Calculated properties

Sn<sub>3</sub>PbSeS<sub>3</sub> (Imma); r2SCAN; energy difference ΔE with respect to the P4/mmm ordered configuration -4.942 meV atom⁻¹
CsSnI<sub>2</sub>Br (P4/mmm), Pmmm order; r2SCAN (remark: doubtful: it includes the strain energy of another functional's geometry); energy difference ΔE with respect to the P4/mmm ordered configuration -0.046 meV atom⁻¹
ScAlN<sub>2</sub> (R-3m); PBEsol; energy difference ΔE with respect to the P4/mmm ordered configuration -99.07 meV atom⁻¹
Re<sub>2</sub>MoO<sub>9</sub> (I4/mmm), I4/mmm order with 56% unlike pairs; r2SCAN (remark: doubtful: it includes the strain energy of another functional's geometry); energy difference ΔE with respect to the P4/mmm ordered configuration -5.462 meV atom⁻¹